Computed values

TbCo3B2 in P6/mmm, (0001) surface, ending in TbB2 over 3 Co and, on the other side, ending in 3 Co over TbB2 | DFT (r2SCAN) | mean surface energy γ 2.58 J/m² | directionally averaged mean tensile surface stress f 1.7 N/m
Zr$_{8}$ON$_{2}$ in C2/m, no. 12, (001) face, O-terminated, with Zr$_{4}$N beneath and, on the other side, Zr$_{4}$N-terminated, with Zr$_{4}$N beneath | DFT (r2SCAN) | mean surface energy γ 1.73 J/m² | directionally averaged mean tensile surface stress f 2.0 N/m
La$_{4}$NiSi$_{3}$ in Pmm2, no. 25, (001) face, La-terminated, with Si, Si, La and La beneath and, on the other side, La-terminated, with Si and Ni beneath | DFT (r2SCAN) | mean surface energy γ 0.61 J/m² | directionally averaged mean tensile surface stress f 1.3 N/m
La$_{3}$Ga$_{4}$Al$_{2}$ in C2/m, no. 12, (100) face, La-terminated, with Ga beneath and, on the other side, Ga-terminated, with Al beneath | DFT (r2SCAN) | mean surface energy γ 1.23 J/m² | directionally averaged mean tensile surface stress f 0.0 N/m